DFT results

Compound; Space group; Case; Theory; Remark; Result
MgO; -; platinum dopant on a magnesium site, charge +2, atom: Mg with 6 O at 2.05 to 2.14 Å, 3.0 Å from the defect; PBEsol ΔSCF on r2SCAN geometries; "such values missed their lab check, which had only other elements; the frozen core may make Mg's shifts 10 to 20% too large"; Mg 2p core-level binding energy shift from the defect-free crystal 0.79 eV
diamond (C); -; magnesium–sulfur defect pair (Mg_C–S_C), charge 0, atom: Mg with 9 C at 1.80 to 2.29 Å and 1 S at 2.15 Å, part of the defect; r2SCAN ΔSCF; "such values missed their lab check, which had only other elements; one k-point can split like atoms by about 0.3 eV; the frozen core may make Mg's shifts 10 to 20% too large"; "ΔE_B(Mg 2p) relative to Mg_C (q = -2) 3.60 eV; initial-state term of ΔE_B(Mg 2p) (reference: Mg on the C site, defect charge -2) 3.49 eV; final-state relaxation contribution to the Mg 2p BE shift (reference: Mg on the C sublattice at charge -2) 0.11 eV"
alpha-Al2O3; R-3c; carbon–magnesium defect pair (C_O–Mg_Al), charge +1, atom: Mg with 5 O at 1.88 to 2.16 Å and 1 C at 2.13 Å, part of the defect; PBEsol ΔSCF on r2SCAN geometries; "such values missed their lab check, which had only other elements; the frozen core may make Mg's shifts 10 to 20% too large"; ΔE_B(Mg 2p) relative to Mg_Al (q = -1) 1.01 eV
HfZrO4; Pc; Mg on Hf's site next to Sr on Hf's site, polar orthorhombic phase, Hf and Zr in alternate (001) planes, charge 0, atom: Mg with 7 O at 1.99 to 2.49 Å, part of the defect; PBEsol ΔSCF on r2SCAN geometries; "such values missed their lab check, which had only other elements; the frozen core may make Mg's shifts 10 to 20% too large"; ΔE_B(Mg 2p) relative to Mg_Hf (q = -2) 0.17 eV
4H-SiC; P63mc; fluorine–magnesium defect pair (F_C–Mg_Si), 4H polytype, charge +1, on the Si site with 4 C at 1.88 to 1.89 Å and the C site with 4 Si at 1.88 to 1.90 Å, atom: Mg with 3 C at 2.05 to 2.07 Å and 1 F at 2.06 Å, part of the defect; HSE06 ΔSCF on r2SCAN geometries; "such values missed their lab check, which had only other elements; the frozen core may make Mg's shifts 10 to 20% too large"; ΔE_B(Mg 2p) relative to Mg_Si (q = -2) 2.21 eV
bixbyite Sc2O3; -; magnesium–zirconium defect pair (Mg_Sc–Zr_Sc), charge 0, on the Sc site with 6 O at 2.12 Å and the Sc site with 6 O at 2.08 to 2.16 Å, atom: Mg with 6 O at 2.09 to 2.17 Å, part of the defect; PBEsol ΔSCF on r2SCAN geometries; "such values missed their lab check, which had only other elements; the frozen core may make Mg's shifts 10 to 20% too large"; ΔE_B(Mg 2p) relative to Mg_Sc (q = -1) 0.30 eV
baddeleyite-type HfO2; -; magnesium–tantalum defect pair (Mg_Hf–Ta_Hf), charge -1, atom: Mg with 7 O at 2.04 to 2.47 Å, part of the defect; PBEsol ΔSCF on r2SCAN geometries; "such values missed their lab check, which had only other elements; the frozen core may make Mg's shifts 10 to 20% too large"; ΔE_B(Mg 2p) relative to Mg_Hf (q = -2) 0.32 eV
AlN; -; magnesium–scandium defect pair (Mg_Al–Sc_Al), charge -1, atom: Mg with 4 N at 2.01 to 2.04 Å, part of the defect; PBEsol ΔSCF on r2SCAN geometries; "such values missed their lab check, which had only other elements; the frozen core may make Mg's shifts 10 to 20% too large"; ΔE_B(Mg 2p) relative to Mg_Al (q = -1) 0.02 eV
monoclinic ZrO2; -; magnesium–tantalum defect pair (Mg_Zr–Ta_Zr), charge -1, atom: Mg with 7 O at 2.01 to 2.61 Å, part of the defect; r2SCAN ΔSCF; "such values missed their lab check, which had only other elements; the frozen core may make Mg's shifts 10 to 20% too large"; "ΔE_B(Mg 2p) relative to Mg_Zr (q = -2) 0.15 eV; initial-state term of ΔE_B(Mg 2p) (reference: Mg on the Zr site, defect charge -2) 0.15 eV; final-state relaxation contribution to the Mg 2p BE shift (reference: Mg on the Zr sublattice at charge -2) 0.00 eV"
Cu2O; Pn-3m; magnesium–vacancy defect pair (Mg_Cu–Va_Cu), charge 0, atom: Mg with 4 O at 1.99 to 2.00 Å, part of the defect; HSE06 ΔSCF on r2SCAN geometries; "such values missed their lab check, which had only other elements; the frozen core may make Mg's shifts 10 to 20% too large"; ΔE_B(Mg 2p) relative to Mg_Cu (q = +1) -0.91 eV